DFT results

PET-MAD-S 1.6 (machine-learned potential) gives Cs2SrSn2Se4 (cesium strontium tin selenide) (C2/m) an average volume per atom of 35.5 Å³ per atom.
PBEsol predicts that intermetallic SrZnGa (P63/mmc) (remark: doubtful: it relaxed to a cell whose proportions differ from the given one's by over 8%) has a second-order elastic constant C33 of 29.76 GPa, a second-order elastic constant C44 of 29.98 GPa, a ν (Hill average) of 0.272, a longitudinal sound velocity vl (polycrystalline) of 3.506 km/s, a transverse wave speed cT in a polycrystalline solid of 1.964 km/s and a Debye characteristic temperature from elastic data of 225.7 K.